[ωB97M-V//ωB97X-D3(BJ)] gas-phase dissociation BCl3(PH3)⁺ (in loosely held pieces) → BCl2(PH3)⁺ + Cl (remark: not checked against measurements; DFT may falsely share the charge between the ion's pieces): dissociation energy (T = 0 K) = 1.17 eV
[transition-state theory on r2SCAN+rVV10] bare Ru(0001), reaction Ru(tmm)(CO)3 → C7H5O3Ru* + H* (by C-H scission; Ru(tmm)(CO)3 = tricarbonyl(trimethylenemethane)ruthenium) at a full inhibitor layer of ethanol (bound by EtOH → C2H5O* + ½ H2; 5.7 per nm²), 1.57 nm² cell, gas at 10 Pa (remark: not checked against measurements; an unconfirmed saddle; assumes that the H is carried off; the inhibitors move aside, over an unknown barrier; with estimated vibrations): log10 of the net rate per site in s⁻¹ at 150 °C, ignoring competing reactions = -8.9, log10 of the net rate per site in s⁻¹ at 250 °C, ignoring competing reactions = -7.5, log10 of the net rate per site in s⁻¹ at 350 °C, ignoring competing reactions = -6.4
[r2SCAN+rVV10] ZrO₂(1̄11) (monoclinic phase, bare surface), etch step NF3(g) → 2 F (each on 1 Zr) + F (on 2 Zr) + N (on 1 O), which forms NO, where the NO is held as a cation (NF3 breaking its N-F bond), 1.33 nm² cell: zero-point energy correction to the activation barrier, relative to the adsorbed state = -0.04 eV, ZPE correction to the transition-state energy (vs. separated reactants) = -0.01 eV, ZPE contribution to the adsorption energy of the unreacted adsorbed state = 0.04 eV, ZPVE correction to ΔE_rxn (product relative to separated reactants) = 0.01 eV
[HSE06 on r2SCAN geometries] amorphous phase of In-Ga-Zn-O with 10:1:1 cation stoichiometry, In atom (bonded to 6 O; 2.89 Å from the defect) at interstitial H (charge +1; as a hydroxyl; nearest metals In at 2.5 Å, In at 2.7 Å, Ga at 2.7 Å, In at 2.8 Å and In at 2.9 Å) (remark: such values missed their lab check, which had only other elements; a learned potential made the glass; includes a lasting rearrangement of the glass; the sign means little, as η is near 1): ¹¹⁵In quadrupolar coupling constant C_Q = 138 MHz
[DFT-HSE06] β-Si3N4 (P63/m), Mn on Si's site, charge -2, spin 5/2, about Cs symmetry, nucleus: Si with 4 N at 1.64 to 1.75 Å, 3.1 Å from the atom with the most spin (remark: the isotropic part lacks core polarization): isotropic part of the ²⁹Si hyperfine tensor = -2.58 MHz, axial spin-dipolar term b of the ²⁹Si A-tensor (A∥ = a_iso + 2b) = -0.45 MHz
[DFT-r2SCAN] amorphous phase of In-Ga-Zn-O with 1:2:1 cation stoichiometry, O atom (bonded to 3 Ga; 3.96 Å from the defect) at interstitial H (charge +1; as a hydroxyl; nearest metals In at 2.7 Å, Ga at 2.9 Å, In at 2.9 Å, Ga at 3.2 Å and Ga at 3.3 Å) (remark: such values missed their lab check; a learned potential made the glass; includes a lasting rearrangement of the glass): ¹⁷O QCC (C_Q) = 5.11 MHz, electric field gradient asymmetry parameter = 0.71
[r2SCAN+rVV10] unsupported 8-cation-layer slab model of the (101̄0) surface of α-Al₂O₃ (corundum, R3̄c), indexed on a 4.8 × 4.8 × 13.0 Å cell, 2×1 cell, bare, doped with 2 Mg for Al and 1 O vacancy per 123 Å² cell, dopants in the second cation layer (remark: this method missed its lab check; includes a move of the O vacancy to the surface): segregation energy from the film's middle (negative if favorable) = -0.423 eV per Mg
[PBEsol + defect scattering theory] LaSi₂ (I4₁/amd) (remark: not checked against measurements; this defect holds the excess only above a site fraction of about 8e-04 at 400 °C): Δρ0/Δc for excess Si incorporated as off-centre Si_La, c in at.%, c → 0 = 13.5 μΩ cm